Simulation summary

a vacancy of Ni in amorphous Ni50Ta50, mean over sites by DFT (r2SCAN) (remark: not checked against measurements; a learned potential made the glass; only 2 sites gave a value; sites were chosen for an easy hop of the host's atom) -> vacancy hopping barrier through exchange with a neighbouring Ni atom 1.52 eV